Computed values

According to LDA, tetragonal Ti3RuAl2 (P4/mmm) has a cell volume per atom of 15.0 A^3/atom.